SrLi2Au2Al2 in R-3m by GGA-PBEsol => lowest Γ-point phonon frequency excluding acoustic modes (imaginary reported as negative) 31.76 cm-1